DFT results

amorphous Al₂O₃ with 7.2×10¹⁴ OH/cm², reaction O-H* + Mo(PhEt)2 → O-Mo(PhEt)(PhEt·H)* (Mo(PhEt)2 = bis(ethylbenzene)molybdenum) at a full inhibitor layer of (dimethylamino)trimethylsilane (bound by SiMe3(NMe2) + H* → SiC3H9* + C2H7N; 2.7 per nm²), less one molecule per cell,, 1.11 nm² cell
functional: rev-vdW-DF2//r2SCAN+rVV10
remark: not checked against measurements; one patch of a glass that a learned potential made; the slab has a lower form
TS energy relative to separated reactants: 0.89 eV
shift of the transition-state energy by the inhibitor, inhibited less uninhibited surface, each at its best site: 0.43 eV
reaction energy with the products still adsorbed, referenced to the separated reactants: 0.31 eV

Mg + Os system (two neutral atoms in free space), lowest electronic state found, classical scattering by the repulsive part of the potential, by centre-of-mass energy
functional: scalar-relativistic LDA
remark: not checked against measurements
transport cross section at 100 eV: 3.70 Å²
transport cross section at 300 eV: 2.27 Å²
transport cross section at 1000 eV: 1.17 Å²
transport cross section at 3000 eV: 0.591 Å²

bare Ru(0001), Pt atom (bonded to 6 C, and to Ru of the surface) of intact adsorbed Pt(MeCp)Me3, coverage 0.99 per nm²
functional: PBEsol ΔSCF on r2SCAN+rVV10 geometries
remark: its lab check passed, but had no case like this; partly dissociated, with a bond stretched by over 18%; its calibration, in a metal, may not carry over; at best metastable, as a reacted form is lower; less sure for a transition metal in a compound
Fermi-referenced Pt 4f7/2 XPS binding energy calibrated to a single measured peak: 72.77 eV

α-cristobalite SiO2(101) with 4.9 single silanols per nm², C atom (in a molecule with no bond to the surface; bonded to 2 H, C and Ru; one of 2 alike) of intact adsorbed (2,4-dimethylpentadienyl)(ethylcyclopentadienyl)ruthenium, coverage 0.61 per nm²
functional: PBEsol ΔSCF on r2SCAN+rVV10 geometries
remark: not checked against measurements
core-level C 1s binding-energy shift (relative to C bonded to 2 H, C and Ru in gaseous Ru(EtCp)(dmpd)): 0.07 eV

hexafluoroacetylacetone (enol) adsorbed on amorphous HfO2 with 6.7 OH per nm², coverage 0.84 per nm², reacted: split into C5HO2F6 (on Hf) and H (on O), 1 O-H bond opened
functional: ωB97M-V//r2SCAN+rVV10
remark: not checked against measurements; one small patch, and a learned potential made the glass; other products may be lower
adsorption energy of the reacted state relative to the gas-phase molecule (negative if exothermic): -1.82 eV

InGaZnO₄ (amorphous, quench rate = 270 K/ps), O atom (bonded to 3 In and 1 Ga at 1.87 to 2.38 Å), defect-free, quenched sample 7
functional: HSE06 on r2SCAN geometries
remark: such values missed their lab check; a learned potential made the glass
¹⁷O QCC (C_Q): 3.01 MHz

initially bare Si(100), with buckled dimers (p(2×2)), after adsorbing 6.8 Br per nm², 1.18 nm² cell
functional: HSE06//r2SCAN+rVV10
remark: r2SCAN+rVV10 missed its lab check on level shifts
slab VBM vs. vacuum: -6.23 eV
E_LUMO − E_vac of the slab: -4.54 eV

(101̄4) facet of MgCl₂, reaction Mg(NH2)* + Cl* → Mg vacancy + MgCl(NH2)(g) at a top Mg atom (originally bonded to 5 Cl), 1.56 nm² cell
functional: rev-vdW-DF2//r2SCAN+rVV10
remark: not checked against measurements
energy cost of releasing the etch product from the surface into the gas phase: 3.57 eV

(100) facet of δ-ZnCl₂, reaction Zn(HCOO)* + Cl* → Zn vacancy + ZnCl(HCOO)(g) at a top Zn atom (originally bonded to 4 Cl), 1.82 nm² cell
functional: rev-vdW-DF2//r2SCAN+rVV10
remark: not checked against measurements
energy cost of releasing the etch product from the surface into the gas phase: 2.49 eV

Bi_Ta substitutional defect in amorphous TaN, mean over sites
functional: PBEsol on r2SCAN geometries
remark: not checked against measurements; a learned potential made the glass
E_f of the substitutional defect relative to bulk Bi and bulk Ta: 4.68 eV

AlMe2Cl adsorbed on amorphous Si3N4 with 4.3 NH2 and 4.3 NH per nm², coverage 0.86 per nm², intact
functional: CCSD(T)-corrected RPA+rSE//r2SCAN+rVV10
remark: not checked against measurements; one small patch, and a learned potential made the glass; counts from the monomer, though the vapour can be largely dimers; the surface is metastable, as it has a lower form
E_ads (negative for stable adsorption): -1.91 eV

amorphous InGaZnO_x (In/Ga/Zn molar ratio 5/1/3), In atom (neighbours O at 2.06, 2.12, 2.21, 2.23, 2.28 and 2.57 Å; nearest metal In at 3.18 Å; 4.34 Å from the defect) at an O vacancy (charge +1; the missing O was bonded to 4 In; nearest metals In at 2.0 Å, In at 2.3 Å, In at 2.4 Å, In at 2.6 Å and In at 3.7 Å)
functional: LAK on r2SCAN geometries
remark: a learned potential made the glass; it may ionize in a larger cell; this form is never the stable one in HSE06
l = 0 component of the spin population in the atom's PAW augmentation sphere: 0.004 electrons
p-projected spin density integrated over the atomic PAW sphere: 0.001 electrons
spin-up minus spin-down d occupation in the atom's PAW sphere: 0.000 electrons

an isolated pair of neutral In and Pt atoms, lowest electronic state found, relative to the separate atoms
functional: scalar-relativistic ωB97M-V
remark: not checked against measurements
interaction energy at a separation of 0.9 Å: 479.8 eV
interaction energy at a separation of 1 Å: 304.1 eV

cubic diamond (C), Br at a substitutional site
functional: DD-RSH-CAM
d_min(Br–C), q = +3: 1.83 Å
magnitude of the Br displacement from its lattice site for defect charge +3: 0.01 Å
d_min(Br–C), q = +2: 1.82 Å
magnitude of the Br displacement from its lattice site for defect charge +2: 0.12 Å
d_min(Br–C), q = +1: 1.83 Å
magnitude of the Br displacement from its lattice site for defect charge +1: 0.28 Å

reaction MoF* → Mo* + F* on Mo/Si-terminated tetragonal MoSi2(110)
functional: harmonic transition-state theory on r2SCAN+rVV10//rev-vdW-DF2
remark: the same calculation in rev-vdW-DF2 missed its lab check on barriers
base-10 logarithm of the forward reaction rate constant in s⁻¹ at 200 °C: 0.9
base-10 logarithm of the forward reaction rate constant in s⁻¹ at 300 °C: 2.9
base-10 logarithm of the forward reaction rate constant in s⁻¹ at 400 °C: 4.3
log10(k_rev/s⁻¹) at 300 °C, per site at unit coverages: 10.8

P_W substitutional defect in amorphous WN, mean over sites
functional: r²SCAN
remark: a learned potential made the glass
Bader charge of P: 1.64 e
volume assigned to phosphorus by Bader partitioning of the charge density: 9.9 Å^3
μ(P): 0.0 Bohr magnetons
NN distance around P: 1.67 Å

solid Cu(tfac)2, molecular crystal, space group P-1, 1 formula unit per primitive cell
functional: r2SCAN-D4//rev-vdW-DF2
remark: the same calculation in rev-vdW-DF2 missed its lab check on differences between like compounds; melting and decomposition are ignored; this method overstates metal-organics' vapor pressures, on average over tenfold; a very soft mode may overstate the entropy and pressure
log10 vapour pressure (Pa) at 25 °C: -3.1
log10 vapour pressure (Pa) at 75 °C: 0.0
log10 vapour pressure (Pa) at 125 °C: 2.3
log10 vapour pressure (Pa) at 175 °C: 4.0
solid–vapour equilibrium temperature at 1 Torr: 394 K

gas-phase reaction SiH2Cl2 + H2O → SiHCl2(OH) + H2
functional: ωB97M-V//PBE0-D3(BJ)
ΔrH(298 K): -99.7 kJ/mol
Δ_rG (298 K, 1 bar): -93 kJ/mol
Δ_rG (500 K, 1 bar): -88 kJ/mol
Δ_rG (700 K, 1 bar): -86 kJ/mol

short-circuited W(110)/Pca2_1-Hf₀.₅Zr₀.₅O₂(001)/W(110) heterostructure, 8 cation planes thick, ordered alloy, bcc W strained to fit the film, abrupt single-domain model, polarization counted from cubic fluorite, with 1/2 O removed and 1/2 N added for each outermost cation at its top interface, polarized away from the top interface
functional: PBEsol on r2SCAN+rVV10 geometries
remark: not checked against measurements; includes any change in the interface's reconstruction
energy change from the stoichiometric interface (relative to O2 and N2 at 0 K, uncorrected): 1.82 eV per O replaced

the reaction CH2C* + O* → CHC* + OH* on Mo(111)
functional: rev-vdW-DF2
remark: this method missed its lab check
activation barrier from reactants adsorbed at infinite separation: 0.92 eV

bare AlN(10-10), band of the umbrella of CH3 bonded to N (mixed with the antisymmetric deformation of CH3 bonded to N; the lower in wavenumber of 2 such; one mode per cell) at the reacting site after the step SiMe3(NMe2) → SiMe3* + NMe2*, 0.9 nm² cell
functional: GGA-PBEsol
remark: the product may have lower forms
harm. freq.: 1334 cm-1

gaseous C6H6O2P (SMILES O=[P](O)c1ccccc1)
functional: ωB97M-V//ωB97X-D3(BJ)
remark: not checked against measurements
AIE: 6.85 eV

Ge [Fd-3m], under a constant hydrostatic pressure of 4 GPa, in tension along [100], other stresses relaxed, stress and strain counted from the hydrostatic state
functional: r²SCAN
spacing of the Ge-Ge neighbours stretched most by the load at 0% strain in tension: 2.419 Å
spacing of the Ge-Ge neighbours stretched most by the load at 1% strain in tension: 2.423 Å
spacing of the Ge-Ge neighbours stretched most by the load at 2.5% strain in tension: 2.429 Å
spacing of the Ge-Ge neighbours stretched most by the load at 5% strain in tension: 2.440 Å
spacing of the Ge-Ge neighbours stretched most by the load at 7.5% strain in tension: 2.452 Å
spacing of the Ge-Ge neighbours stretched most by the load at 10% strain in tension: 2.466 Å

silicon vacancy on the silicon-terminated (101) face of NiSi in the MnP structure, top atoms shifted to the lowest form found in the cut's own cell
functional: r2SCAN + transition-state theory with r2SCAN vibrations
remark: this method missed its lab check on pure metals' adatoms; a lower path may exist; this form of the face wouldn't be stable in equilibrium
log10 of the surface-defect hopping diffusivity in cm²/s at 300 °C, transverse to [010]: -16.8
log10(δD_s / cm³ s⁻¹) at 100 °C across [010], stoichiometric crystal: -42.7
log10(δD_s / cm³ s⁻¹) at 300 °C across [010], stoichiometric crystal: -31.6
log10(δD_s / cm³ s⁻¹) at 400 °C across [010], stoichiometric crystal: -28.5

InP, Mg replacing In, charge -1, no free-carrier scattering, 1e20 defects/cm³
functional: PBEsol (partly with r2SCAN force constants) + T-matrix and Boltzmann transport
remark: the same calculation in r2SCAN missed its lab check on dopants that give free carriers; the defect's scattering is probably a little low; the change in the bonds probably reaches beyond the atoms calculated
lattice thermal conductivity at 300 K with defect scattering from force-constant changes only: 35.2 W/m-K

clean Pt(111) single-crystal surface, ordered monolayer of the thiol C18H38S (R-SH → RS* + ½ H2, R = octadecyl), 3.75 molecules per nm², 1 per cell
functional: optB88-vdW on rev-vdW-DF2 geometries
remark: not checked against measurements; noisy by about 0.05 eV
bare-substrate work function: 5.98 eV

the reaction cyclo[CH2CH2CHCHCH2CHCHCH]* → cyclo[CH2CHCHCHCH2CHCHCH]* + H* on Rh(111)
functional: optB88-vdW//rev-vdW-DF2
remark: not checked against measurements
reaction energy relative to isolated adsorbed species, without coadsorbate interactions: -0.34 eV

MgO [Fm-3m], recoiling Mg atom, bonded to 6 O, 184-atom cell at 0 K, kicked along [-0.03 0.87 1], 41° from pointing at a bonded neighbour, on a line that passes 0.2 Å from the Mg atom 3.0 Å ahead, one trajectory after a recoil of 39.1 eV
functional: r2SCAN molecular dynamics
potential energy relative to the perfect crystal at 34.77 fs: 20.38 eV
potential energy relative to the perfect crystal at 52.1 fs: 24.21 eV
potential energy relative to the perfect crystal at 77.99 fs: 23.28 eV
potential energy relative to the perfect crystal at 114.6 fs: 22.40 eV
potential energy relative to the perfect crystal at 173.94 fs: 18.77 eV
potential energy relative to the perfect crystal at 256.44 fs: 16.87 eV

amorphous In-Ga-O with In:Ga = 1:1, O atom (bonded to 2 In and 1 Ga; 3.89 Å from the defect) at interstitial H (charge -1; as a hydroxyl; nearest metals In at 2.4 Å, Ga at 2.5 Å, In at 2.5 Å, In at 2.7 Å and Ga at 3.0 Å)
functional: LAK on r2SCAN geometries
remark: such values missed their lab check; a learned potential made the glass; metals trap two of the electrons, and in HSE06 such forms are almost never as stable as charge +1; includes a lasting rearrangement of the glass
¹⁷O QCC (C_Q): 3.98 MHz

the Al vacancy on Al-terminated P21/m AuAl(001), ideal cut, lowest-energy termination, cell with β = 92°
functional: r2SCAN + transition-state theory with r2SCAN vibrations
remark: this method missed its lab check on pure metals' adatoms; its lowest form is 2 × Al vacancy plus Al on Au's site plus Au on Al's site plus Al adatom; a lower form of the defect may exist; may depend on the cell's size; this ideal face wouldn't be stable in equilibrium
log10 of the [010]-direction defect diffusion coefficient in cm²/s at 300 °C: -9.1

O₃ on an isolated h-BN monolayer (no support), coverage 0.74 per nm², intact
functional: RPBE-D3//r2SCAN+rVV10
remark: not checked against measurements
E_ads (negative for stable adsorption): -0.16 eV

Gd-doped zinc-blende AlN (8.33% of cations replaced), stress-free, one quasi-random Al44Gd4N48 cell
functional: r2SCAN+rVV10
V/N_cation: 21.92 Å^3